| crystal | symmetry | case | theory | remark | result |
|---|---|---|---|---|---|
| MgSnBr$_6$ | P312, no. 149 | - | PBEsol+D3(BJ) | - | arithmetic mean of the Voigt and Reuss shear moduli 18.35 GPa; E$_{VRH}$ 47.46 GPa; second-order elastic constant C$_{11}$ 61.55 GPa; second-order elastic constant C$_{12}$ 26.87 GPa; second-order elastic constant C$_{13}$ 26.11 GPa |
| Ge$_3$Se$_2$Te | P2/m, no. 10 | - | PET-OMAD-S (machine-learned potential) | - | arithmetic mean of the Voigt and Reuss shear moduli 30.76 GPa; E$_{VRH}$ 78.92 GPa; ν$_H$ 0.283; longitudinal sound speed in the polycrystalline material 4.090 km s⁻¹; transverse elastic wave velocity in the polycrystal 2.251 km s⁻¹; elastic Debye temperature θ$_D$ 262.8 K |
| Te2SbAsCl2 | Cm | on the lattice of Te2BiAsCl2 | rVV10 | - | arithmetic mean of the Voigt and Reuss shear moduli 13.63 GPa; E$_{VRH}$ 34.33 GPa; ν$_H$ 0.260 |
| TiMnCoSn | F-43m | - | r²SCAN | - | arithmetic mean of the Voigt and Reuss shear moduli 116.4 GPa; E$_{VRH}$ 291.3 GPa; second-order elastic constant C$_{11}$ 344.3 GPa; second-order elastic constant C$_{12}$ 120.3 GPa; second-order elastic constant C$_{44}$ 119.5 GPa |
| Sc$_3$VCo$_4$ | P4/mmm, no. 123 | - | SevenNet-0 (machine-learned potential) | - | arithmetic mean of the Voigt and Reuss shear moduli 45.59 GPa; E$_{VRH}$ 125.3 GPa; second-order elastic constant C$_{11}$ 227.1 GPa; second-order elastic constant C$_{12}$ 116.1 GPa; second-order elastic constant C$_{13}$ 141.7 GPa; second-order elastic constant C$_{33}$ 240.7 GPa |
| TaW$_2$Ag | Fm$\bar{3}$m, no. 225 | - | EAM (force field) | doubtful: the cell is unstable against strain in DFT | arithmetic mean of the Voigt and Reuss shear moduli 95.35 GPa; E$_{VRH}$ 254.2 GPa; second-order elastic constant C$_{11}$ 346.8 GPa; second-order elastic constant C$_{12}$ 206.8 GPa; second-order elastic constant C$_{44}$ 117.2 GPa; ν$_H$ 0.333 |
| BaSrCa$_2$Bi$_2$O | I4mm, no. 107 | - | MACE-MPA-0+D3(BJ) (machine-learned potential) | - | arithmetic mean of the Voigt and Reuss shear moduli 29.55 GPa; E$_{VRH}$ 72.48 GPa; second-order elastic constant C$_{11}$ 81.36 GPa; second-order elastic constant C$_{12}$ 32.80 GPa; second-order elastic constant C$_{13}$ 21.86 GPa; second-order elastic constant C$_{33}$ 82.17 GPa |
| LaAgZn$_2$Si | Imm2, no. 44 | - | PET-OMAD-S (machine-learned potential) | - | arithmetic mean of the Voigt and Reuss shear moduli 40.15 GPa; E$_{VRH}$ 104.1 GPa; ν$_H$ 0.297; longitudinal sound speed in the polycrystalline material 4.407 km s⁻¹; transverse elastic wave velocity in the polycrystal 2.370 km s⁻¹; elastic Debye temperature θ$_D$ 296.1 K |